DFT results

* H<sub>4</sub>Li<sub>4</sub>Rh [I4/m, tetragonal]: r²SCAN bulk modulus 42 GPa
* TlYTe2 [R-3m], (0001) surface: r²SCAN+rVV10 (remark: may be polar) surface energy 0.72 J/m²
* Zn2BeO3 [Imm2]: r²SCAN energy of formation -2.02 eV per atom
* NaC4 [Pmma]: r²SCAN+rVV10 energy of formation 0.07 eV per atom
* HfLi<sub>2</sub>MgN<sub>8</sub>Y<sub>2</sub>Zr<sub>3</sub> [Cm, monoclinic]: r²SCAN net moment 0.00 μB per atom
* O<sub>6</sub>RbRu<sub>2</sub> [Fd-3m, cubic]: r²SCAN density 4.98 g/cm³, energy above competing phases 23 meV/atom, cohesive energy 4.57 eV/atom, states at Fermi level 0.33 per eV per atom
* CuInSiTe<sub>4</sub> [I-4, tetragonal], temperature: 900, bands: hse06, carriers: electrons, doping: 19: perturbation theory (r²SCAN) electronic permittivity, as AMSET was given it 10.3
* pyrite-type nickel disulphide: Boltzmann equation in r²SCAN share of the lattice thermal conductivity that is tunnelling between modes at 300 K by the Boltzmann equation in r2SCAN 1.58 %, mean width of the phonons, as a share of their frequency, in r2SCAN at 300 K 0.9 %
* NbS [P-6m2]: r²SCAN net moment 0.00 μB per atom
* N<sub>40</sub>Ti<sub>23</sub> [I4/mmm, tetragonal]: r²SCAN density 4.14 g/cm³, cohesive energy 6.08 eV/atom, states at Fermi level 0.409 per eV per atom
* Cd<sub>5</sub>SSe<sub>4</sub>(10-11) surface [P3m1, trigonal]: r²SCAN+rVV10 (remark: perhaps lowered by a distortion) surface energy 0.52 J/m²
* C<sub>4</sub>Cl<sub>2</sub>Zr<sub>5</sub> [P-3m1, trigonal]: r²SCAN, for the best-conducting or the mean polarisation (remark: above a zero of ε1 at 1.43 eV that is too damped to count) energy of the lowest plasmon for the best-conducting or the mean polarisation 20.69 eV
* Na6(XeO6)(O2) [R-3]: r²SCAN net moment 0.00 μB per atom
* MoO(SO4) [P4/n]: r²SCAN+D4 shear modulus 73 GPa, Young's modulus 175 GPa
* Bi<sub>2</sub>Ga<sub>2</sub>Sn(101) surface [I4/mmm, tetragonal]: r²SCAN+rVV10 (remark: perhaps lowered by a distortion) surface energy 0.48 J/m²
* Ba3Ru4O12 [Im-3m], double counting: following, bands: r2scan, kelvin: 600: r²SCAN+DMFT at 600 K resistivity's change with a tenth of the assumed scattering rate 25 %, paramagnet's electronic thermal conductivity at 600 K by DMFT 8.1 W/(m K)
* LiAlTi2O6 [R3]: r²SCAN volume 9.5 Å³ per atom
* cubic langbeinite-type Cd<sub>2</sub>K<sub>2</sub>O<sub>12</sub>S<sub>3</sub>: HSE computed least direct gap 5.85 eV, computed band gap with spin-orbit coupling 5.84 eV, density 3.49 g/cm³, energy above competing phases 5 meV/atom [lab value: Cd2K2O12S3 (orthorhombic, P212121): density = 3.7 g/cm³ (single crystal)]
* In<sub>4</sub>Rh<sub>3</sub>Ru [R3, rhombohedral]: r²SCAN+rVV10 volume 16.9 Å³ per atom
* Al<sub>2</sub>As<sub>2</sub>Fe<sub>2</sub>O<sub>9</sub> [Pbam, orthorhombic], temperature: 300: GGA-PBEsol share of the heat-carrying phonons' scattering that is by four-phonon collisions at 300 K by the Boltzmann equation in PBEsol 8.0 %, free path beyond which half of the heat is carried at 300 K by the Boltzmann equation in PBEsol 69.2 nm
* TaSi2P4 [P63/mmc], (0001) surface: r²SCAN+D4 work function 5.42 eV
* Cs<sub>3</sub>I<sub>2</sub>LiMgSe<sub>2</sub>(107) surface [I-4m2, tetragonal]: r²SCAN+rVV10 surface energy 0.31 J/m²
* potassium monoferrite (KFeO<sub>2</sub>) [R-3m, rhombohedral], temperature: 300: Boltzmann equation in PET-OMat, on a structure that the potential relaxed and DFT didn't mean lattice thermal conductivity at 300 K by the Boltzmann equation in a learned potential 6.92 W/(m K), lattice thermal conductivity in its best direction at 300 K by the Boltzmann equation in a learned potential 7.38 W/(m K), lattice thermal conductivity in its worst direction at 300 K by the Boltzmann equation in a learned potential 6.00 W/(m K), ratio of the best direction's lattice thermal conductivity to the worst's at 300 K by the Boltzmann equation in a learned potential 1.23, mean lattice thermal conductivity with one isotope of each element at 300 K by the Boltzmann equation in a learned potential 6.96 W/(m K), mean width of the phonons, as a share of their frequency, at 300 K by the Boltzmann equation in a learned potential 3.52 %
* Ga<sub>3</sub>O<sub>12</sub>Rh<sub>5</sub> [R3, rhombohedral]: HSE computed band gap 2.96 eV